Computed values

evGW0 from PBE predicts that tetragonal RbMgSb [P4/nmm] has a minimum direct band gap (evGW0) of 2.17 eV.
r2SCAN predicts that tetragonal Cs₂MgF₄ [I4/mmm] has a static relative permittivity of 6.6.
r2SCAN predicts that hexagonal AuZn₅ [P6̄2m] has a ΔE_f of -0.12 eV per atom.
full matrix elements in PBEsol, on HSE06's bands gives zinc-blende BN (carriers: holes) a full-matrix-element hole mobility of 390 cm² V⁻¹ s⁻¹.